formula	symmetry	method	result
BaNi₃Au₂	P6/mmm	DFT (r2SCAN)	nearest neighbours (Ni–Au) 2.60 Å; nearest neighbours (Ba–Au) 3.17 Å
Mg₃Hf₂NbN₆	C2/m	DFT (r2SCAN)	nearest neighbours (Nb–N) 2.15 Å; nearest neighbours (Hf–N) 2.19 Å; nearest neighbours (Mg–N) 2.22 Å
Zr₁₀Ga₆C	P3̄1m	DFT (r2SCAN)	nearest neighbours (Zr–C) 2.34 Å; nearest neighbours (Zr–Ga) 2.80 Å; nearest neighbours (Zr–Zr) 2.87 Å
Rb₃K₃PbBr₈	R3̄m	r2SCAN+rVV10	nearest neighbours (Pb–Br) 3.05 Å; nearest neighbours (K–Br) 3.27 Å; nearest neighbours (Rb–Br) 3.39 Å
WPd2Pt3	Cmmm	DFT (r2SCAN)	nearest neighbours (Pd–Pt) 2.71 Å; nearest neighbours (W–Pd) 2.71 Å; nearest neighbours (Pt–Pt) 2.74 Å
Ca3Fe2O7	Cmc21	r2SCAN+U	nearest neighbours (Fe–O) 1.91 Å; nearest neighbours (Ca–O) 2.28 Å
Li₄PtGeO₆	C2	DFT (r2SCAN)	nearest neighbours (Ge–O) 1.91 Å; nearest neighbours (Pt–O) 2.02 Å; nearest neighbours (Li–O) 2.05 Å
Ca₃ScAg₄	P4/mmm	DFT (r2SCAN)	nearest neighbours (Sc–Ag) 2.95 Å; nearest neighbours (Ca–Ag) 3.16 Å
FrKN₄	I4₁/amd	DFT (r2SCAN)	nearest neighbours (N–N) 1.16 Å; nearest neighbours (K–N) 2.76 Å; nearest neighbours (Fr–N) 3.37 Å
V₄GeC₂As	P6̄m2	DFT (r2SCAN)	nearest neighbours (V–C) 2.04 Å; nearest neighbours (V–As) 2.52 Å; nearest neighbours (V–Ge) 2.61 Å
SrAuGa	P63/mmc	DFT (r2SCAN)	nearest neighbours (Au–Ga) 2.61 Å; nearest neighbours (Sr–Au) 3.38 Å
SrCo₃Si₂	P6/mmm	DFT (r2SCAN)	nearest neighbours (Co–Si) 2.30 Å; nearest neighbours (Sr–Si) 3.13 Å
EuBi₃O₄Cl₃	I4mm	r2SCAN+rVV10	nearest neighbours (Bi–O) 2.22 Å; nearest neighbours (Eu–O) 2.43 Å; nearest neighbours (Eu–Cl) 3.04 Å; nearest neighbours (Bi–Cl) 3.07 Å
K7SrLu2B15O30	R32	DFT (r2SCAN)	nearest neighbours (B–O) 1.33 Å; nearest neighbours (Lu–O) 2.17 Å; nearest neighbours (Sr–O) 2.51 Å; nearest neighbours (K–O) 2.70 Å
Sr2Mg3Ga2	C2/m	DFT (r2SCAN)	nearest neighbours (Mg–Ga) 2.74 Å; nearest neighbours (Sr–Ga) 3.29 Å
Ag₁₄InSb	Amm2	DFT (r2SCAN)	nearest neighbours (Ag–Ag) 2.86 Å; nearest neighbours (Ag–Sb) 2.93 Å; nearest neighbours (Ag–In) 2.94 Å